According to r2SCAN+rVV10, Fm-3m TaC(100) on I4/mmm BaO2(001) (remark: this method failed a lab check: work of separation) has a work of separation of 1.31 J/m².